When Ni3In2Ge in P6/mmm is calculated with HSE06 hybrid DFT, the lowest optical phonon at the zone centre (negative if imaginary) is 32.65 cm⁻¹.
When KZrO3 in C2/m, monoclinic is calculated with HSEsol+SOC (remark: without LO-TO splitting), the highest zone-center phonon frequency is 1070 cm⁻¹.
We ran r2SCAN meta-GGA on PtCu3 in C2/m and found that its volume is 12.6 Å³ per atom.
When Rb2PtF4Cl2 in I4/mmm, tetragonal is calculated with PET-MAD-S 1.6 (machine-learned potential), the formation energy is -2.09 eV per atom.
When Sc2S3 in R-3c (+1.6% biaxial strain in the (11-20) plane, other dimensions held) is calculated with DFT (PBEsol), the energy relative to the unstrained cell is 6.197 meV/atom and the mean in-plane stress, positive in tension is 2.923 GPa.
We ran PET-MAD-S 1.6 (machine-learned potential) on SrHN in Cmcm and found that its volume is 15.0 Å³ per atom.
We ran r2SCAN meta-GGA on HfMoGa in I4mm, tetragonal and found that its density is 11.09 g/cm³, its mean distance to the nearest neighbour is 2.778 Å, its lattice constant a is 3.410 Å, its lattice constant c is 8.861 Å and its mean distance from the Hf site to its 10 nearest neighbours is 2.871 Å.
We ran optB88-vdW on ScGeNO2 in Imma (remark: doubtful: it includes the strain energy of another functional's geometry) and found that its formation energy is -1.89 eV per atom.